compound & case & method & Al-C internuclear distance for the bond formed in going from reactants to products [angstrom] & Mayer bond order of the Al–C bond formed in the reaction \\
\hline
the reactant complex of the gas-phase ligand exchange RhCp(CO)2 + AlCl3 → RhCl(CO)2 + AlCpCl2 & singlet & ωB97X-D3(BJ) & 3.11 & 0.05 \\